DFT results

hcp-Ru STGB (11-21)[1-100] with Ge solute (1 solute atom per 0.84 nm²) was studied in RPBE (remark: the same calculation in r2SCAN missed its lab check), where its E_seg,min (from a bulk Ru substitutional site, negative if bound) equals -0.67 eV. Within LC-ωPBE-D3(BJ)/SMD//B3LYP-D4, Si-O bond breaking by H3PO4(aq) in SiO2 modeled as a Si(OSiH3)F2-OSiH3 cluster (associative path, 1 extra explicit water, 1 M etchant) (remark: this method missed its lab check) is found to have an overall free-energy barrier ΔG‡ (25 °C, largest climb from the reactants or any earlier minimum) of 49.1 kJ/mol and a log10(k_Eyring/s⁻¹) per bond at 25 °C with 1 mol/L etchant of 4.2. A C atom (in C2F3O2; bonded to 2 O and C) of reacted CF3COOH (split into C2F3O2 (on Zr) and H (on O)) on clean m-ZrO2(-111) (0.75 nm⁻² coverage) was studied in r²SCAN ΔSCF on r²SCAN+rVV10 geometries (remark: not checked against measurements; other products may be lower; less sure, as electrons probably drifted into a level that the hole pulls down), where its C 1s binding energy shift relative to C bonded to 2 O and C in gas-phase CF3COOH equals -2.34 eV and its C 1s BE shift due to final-state effects (ref. C bound to 2 O and C in CF3COOH vapour) equals -2.11 eV. a single Na adatom on W(100) was studied in transition-state theory on r²SCAN+rVV10 (remark: this method missed its lab check on barriers; the slab's magnetism may be an artefact; only a scale, as the barrier is under 3 kT), where its hopping rate per path in the easiest direction at 250 °C equals 1.2e+11 s⁻¹ and its hopping rate per path in the easiest direction at 400 °C equals 2.2e+11 s⁻¹. Within RPBE on r²SCAN geometries, one impact of a neutral 15 eV Ar atom on reconstructed amorphous Al2O3 with F (straight down the normal, aimed 1.32 Å off the F atom sitting 0.7 Å above the top and 1.45 Å off the Al atom sitting 0.5 Å below the top, slab at 0 K, at the point of strongest force on the projectile) (remark: not checked against measurements; one trajectory, not a mean; a learned potential made the glass) is found to have a potential energy referenced to the undisturbed surface and a distant projectile of 5.97 eV. near-interface Ga vacancy in a pseudomorphic Al0.25Ga0.75N/GaN(0001) heterostructure (interface 1 (Ga-polar (0001) GaN vs Al0.25Ga0.75N), 4.2 Å into Al0.25Ga0.75N, 4 N nearest neighbours) was studied in HISS (remark: one site in one model; a metastable level in HSE06; the defect moves or rebonds away from this site; not converged with the cell's size; the same calculation in HSE06 missed its lab check), where its thermodynamic charge transition level ε(+3/+2) referenced to the GaN valence band maximum equals 1.39 eV. Within harmonic transition-state theory on r²SCAN+rVV10//rev-vdW-DF2, the reaction TiCpCl3* + SiH3* → TiCpCl2* + SiH3Cl* on Si/Ti-terminated C54-TiSi2(131) (axes a < b < c) (remark: the same calculation in rev-vdW-DF2 missed its lab check on barriers; a much lower path may exist) is found to have a log10 of the forward rate constant in s⁻¹ at 200 °C, per site at unit coverages of -9.9, a log10 of the forward rate constant in s⁻¹ at 300 °C, per site at unit coverages of -6.0, a log10 of the forward rate constant in s⁻¹ at 400 °C, per site at unit coverages of -3.2 and a lg(k_rev/s⁻¹) at 300 °C, site-normalised, unit coverages of -8.9. Within LAK with a full core hole on r²SCAN geometries, an O atom (neighbours Ga at 1.77 Å (which has 4 O), Ga at 1.78 Å (4 O)) in amorphous Ga-Zn oxide (Ga:Zn = 1:1) (defect-free, quenched sample 8, 1 eV broadening, energy scale calibrated to ZnO's measured peak) (remark: such values missed their lab check; a learned potential made the glass) is found to have an O K-edge absorption onset at a cross section of 0.25 Mb of 531.73 eV, an E_centroid (O K-edge XAS, 528–548 eV) of 538.53 eV, an E_peak (O K-edge XAS, peak 1 of 4) of 534.7 eV, an O K-edge absorption peak energy (2nd of 4 peaks) of 540.4 eV, an energy position of peak 3 of 4 in the O K-edge absorption spectrum of 542.7 eV and an oxygen K-edge absorption peak energy (4th of 4 peaks) of 545.5 eV. A boron–gallium defect pair (BSi–GaSi) in 4H-SiC (charge-state-specific ground-state geometry) was studied in HSE06 (remark: not checked against measurements), where its charge-state -1 relaxation volume, Fermi level pinned to the valence band edge equals -1.9 Å³, its relaxation volume for q = -1, E_F at the CBM equals -2.3 Å³, its biaxial strain coefficient of the formation energy ((001) plane, tensile strain positive) in charge state -1, Fermi energy at the valence-band maximum equals 106 meV/%, its minimum ∂E_form/∂ε over orientations, uniaxial tension along [100] with lateral relaxation, charge state -1, Fermi level at E_v equals 17 meV/% and its max. dE_f/dε over orientations (uniaxial stress ∥ [100], tensile ε > 0, q = -1, E_F = E_VBM) equals 59 meV/%. A Si atom (bonded to 1 H at 1.47 Å, 1 O at 1.66 Å and 2 N at 1.70 to 1.71 Å; 2.1 Å from the defect's centre; 3.5 Å into the amorphous Si2N2O from the interface) at an N vacancy (charge 0; spin moment 1 μB; 2.7 Å into the amorphous Si2N2O from the interface) in a stack of Si2N2O on (001) silicon was studied in r²SCAN ΔSCF on HSE06 geometries (remark: atoms' shifts narrowly missed their lab check; one small model of the interface; the mean of any spin-split line; atoms move off their sites; the frozen core made Si's shifts 12% too large in test molecules), where its Si 2p chemical shift relative to the same atom in the absence of the defect equals 0.03 eV. Within HSE06, the P vacancy-F complex in the near-interface region of Al2O3 on In-terminated (001) InP (2.0 Å beneath interface 1 in InP, upper cation-terminated (001) InP–Al2O3 interface) (remark: one site in one model; includes a wider rearrangement of the stack; not checked against measurements) is found to have a F binding energy, E_F at the valence band top of InP, reference interstitial F 9.1 Å into InP, positive when bound of 1.93 eV. Within HSE06 on r²SCAN geometries, a Ga atom (bonded to 5 O at 1.87 to 1.98 Å) in amorphous In-Ga-Zn oxide (In:Ga:Zn = 2:1:3) (defect-free, quenched sample 3) (remark: such values missed their lab check; a learned potential made the glass) is found to have a ⁷¹Ga QCC (C_Q) of 11.5 MHz. An In atom (with a share of the trapped electrons; neighbours O at 2.17, 2.20, 2.23 and 2.44 Å; nearest metal In at 2.83 Å; 1.68 Å from the defect) at an O vacancy (charge 0; the missing O was bonded to 2 In and 1 Ga; nearest metals In at 1.7 Å, In at 1.9 Å, Ga at 2.0 Å, In at 3.6 Å and In at 3.8 Å) in amorphous indium-gallium oxide (2:1 In:Ga) was studied in LAK on r²SCAN geometries (remark: such values missed their lab check, which had only other elements; a learned potential made the glass), where its C_Q(¹¹⁵In) equals -197 MHz and its quadrupolar asymmetry equals 0.59. The recoil ejection of HCl from the surface of monoclinic HfO2(-111), bare before 10.7 nm⁻² of HCl was added (HCl given 0.4301 eV along the outward surface normal as one unit, without covalent bonds to the substrate, Cl 2.95 Å beneath the top atom, 1.31 nm² cell, T = 0 K, one MD run) was studied in r²SCAN molecular dynamics (remark: may be off, as the trajectory didn't conserve energy well), where its peak restoring force F_max on HCl equals 0.12 eV/Å, its outward z-displacement of HCl at the point of maximum force equals 0.60 Å, its ejection angle from the surface normal as the HCl clears the surface equals 29 degrees, its lateral center-of-mass kinetic energy of HCl upon detachment from the surface equals 0.04 eV, its internal kinetic energy of HCl at the moment of escape equals 0.00 eV and its kinetic energy E_k of the slab as the HCl comes free of the surface equals 0.01 eV. Within rev-vdW-DF2, the reaction Si3H8* → SiH3SiH2SiH2* + H* on Co/Si-terminated CoSi(100) precovered with 1.9 (EtCp) per nm² (1.56 nm² cell) (remark: not checked against measurements; it may split as it lands) is found to have a surface reaction energy ΔE, each adsorbate in its own cell of -0.59 eV. A carbon–lithium defect pair (C(Si)–Li(i)) in alpha-quartz SiO2 (charge-state-specific ground-state geometry) was studied in DD-r²SCAN (remark: not checked against measurements), where its charge-state -1 relaxation volume, Fermi level pinned to the valence band edge equals 23.8 Å³, its relaxation volume for q = -1, E_F at the CBM equals 3.1 Å³, its biaxial strain coefficient of the formation energy ((001) plane, tensile strain positive) in charge state -1, Fermi energy at the valence-band maximum equals -185 meV/%, its minimum ∂E_form/∂ε over orientations, uniaxial tension along [100] with lateral relaxation, charge state -1, Fermi level at E_v equals -104 meV/% and its max. dE_f/dε over orientations (uniaxial stress ∥ [100], tensile ε > 0, q = -1, E_F = E_VBM) equals -40 meV/%.